## Zr₆ON₅ [C2/m]
r2SCAN meta-GGA results
reflectance (λ = 450 nm): 75 %
reflectance (λ = 550 nm): 84 %
reflectance (λ = 633 nm): 87 %
reflectance (λ = 650 nm): 88 %

## Ir₂Zn₅ [C2/c]
r2SCAN meta-GGA results
reflectance (λ = 450 nm): 48 %
reflectance (λ = 550 nm): 54 %
reflectance (λ = 633 nm): 55 %
reflectance (λ = 650 nm): 55 %

## LaY₂AlO [P4/mmm]
r2SCAN meta-GGA results
reflectance (λ = 450 nm): 57 %
reflectance (λ = 550 nm): 58 %
reflectance (λ = 633 nm): 63 %
reflectance (λ = 650 nm): 64 %

## Ni₃Cu₂Zn₄ [C2/m]
r2SCAN meta-GGA results
reflectance (λ = 450 nm): 47 %
reflectance (λ = 550 nm): 55 %
reflectance (λ = 633 nm): 62 %
reflectance (λ = 650 nm): 63 %

## PdPt₇Si₂ [I4/mmm]
r2SCAN meta-GGA results
reflectance (λ = 450 nm): 53 %
reflectance (λ = 550 nm): 56 %
reflectance (λ = 633 nm): 62 %
reflectance (λ = 650 nm): 63 %

## Y₅Ag₄Zn [P4/mmm]
r2SCAN meta-GGA results
reflectance (λ = 450 nm): 36 %
reflectance (λ = 550 nm): 44 %
reflectance (λ = 633 nm): 51 %
reflectance (λ = 650 nm): 53 %

## Ni₇Sn [Fm3̄m]
r2SCAN meta-GGA results
reflectance (λ = 450 nm): 61 %
reflectance (λ = 550 nm): 63 %
reflectance (λ = 633 nm): 62 %
reflectance (λ = 650 nm): 63 %

## Zr₅ZnSn₃ [P6₃/mcm]
r2SCAN meta-GGA results
reflectance (λ = 450 nm): 45 %
reflectance (λ = 550 nm): 49 %
reflectance (λ = 633 nm): 48 %
reflectance (λ = 650 nm): 48 %

## Sn₃SeS₂ [P3̄m1]
r2SCAN+rVV10 results
reflectance (λ = 450 nm): 63 %
reflectance (λ = 550 nm): 58 %
reflectance (λ = 633 nm): 56 %
reflectance (λ = 650 nm): 55 %

## ScHfSi₄ [Amm2]
r2SCAN meta-GGA results
reflectance (λ = 450 nm): 50 %
reflectance (λ = 550 nm): 55 %
reflectance (λ = 633 nm): 55 %
reflectance (λ = 650 nm): 55 %

## PrCuPb [P6₃/mmc]
r2SCAN meta-GGA results
reflectance (λ = 450 nm): 38 %
reflectance (λ = 550 nm): 44 %
reflectance (λ = 633 nm): 47 %
reflectance (λ = 650 nm): 49 %

## ScZn2Ga3 [Cmmm]
r2SCAN meta-GGA results
reflectance (λ = 450 nm): 69 %
reflectance (λ = 550 nm): 68 %
reflectance (λ = 633 nm): 69 %
reflectance (λ = 650 nm): 69 %

## BaAu₄Al [C2/m]
r2SCAN meta-GGA results
reflectance (λ = 450 nm): 54 %
reflectance (λ = 550 nm): 57 %
reflectance (λ = 633 nm): 59 %
reflectance (λ = 650 nm): 60 %

## Zr4MnCu3 [P4/mmm]
r2SCAN meta-GGA results
reflectance (λ = 450 nm): 41 %
reflectance (λ = 550 nm): 47 %
reflectance (λ = 633 nm): 51 %
reflectance (λ = 650 nm): 52 %

## BaSr5Bi4 [C2/m]
r2SCAN+rVV10 results
reflectance (λ = 450 nm): 37 %
reflectance (λ = 550 nm): 37 %
reflectance (λ = 633 nm): 35 %
reflectance (λ = 650 nm): 35 %

## HfFe₄Sn [F4̄3m]
r2SCAN meta-GGA results
reflectance (λ = 450 nm): 52 %
reflectance (λ = 550 nm): 58 %
reflectance (λ = 633 nm): 61 %
reflectance (λ = 650 nm): 61 %

## ScZr2Cu2 [P4/mbm]
r2SCAN meta-GGA results
reflectance (λ = 450 nm): 37 %
reflectance (λ = 550 nm): 50 %
reflectance (λ = 633 nm): 55 %
reflectance (λ = 650 nm): 56 %

## LaCuAl₁₁ [C2/m]
r2SCAN meta-GGA results
reflectance (λ = 450 nm): 78 %
reflectance (λ = 550 nm): 81 %
reflectance (λ = 633 nm): 81 %
reflectance (λ = 650 nm): 81 %

## CaY₂Pd₉ [P4/mmm]
r2SCAN meta-GGA results
reflectance (λ = 450 nm): 52 %
reflectance (λ = 550 nm): 49 %
reflectance (λ = 633 nm): 41 %
reflectance (λ = 650 nm): 41 %

## Ti5Sn3Si [P63/mcm]
r2SCAN meta-GGA results
reflectance (λ = 450 nm): 44 %
reflectance (λ = 550 nm): 46 %
reflectance (λ = 633 nm): 52 %
reflectance (λ = 650 nm): 53 %

## Ti₂AgAl₃ [R3̄m]
r2SCAN meta-GGA results
reflectance (λ = 450 nm): 45 %
reflectance (λ = 550 nm): 51 %
reflectance (λ = 633 nm): 55 %
reflectance (λ = 650 nm): 55 %

## SrRh₃Si₂ [Imma]
r2SCAN meta-GGA results
reflectance (λ = 450 nm): 46 %
reflectance (λ = 550 nm): 51 %
reflectance (λ = 633 nm): 51 %
reflectance (λ = 650 nm): 53 %

## SrLa₃Rh₈ [R3m]
r2SCAN meta-GGA results
reflectance (λ = 450 nm): 51 %
reflectance (λ = 550 nm): 58 %
reflectance (λ = 633 nm): 66 %
reflectance (λ = 650 nm): 67 %

## MnIrAl₂ [I4/mmm]
r2SCAN meta-GGA results
reflectance (λ = 450 nm): 45 %
reflectance (λ = 550 nm): 53 %
reflectance (λ = 633 nm): 51 %
reflectance (λ = 650 nm): 52 %